Simulation summary

PbMgTeO6 (P321) by r2SCAN → total magnetic moment per atom 0.00 μB/atom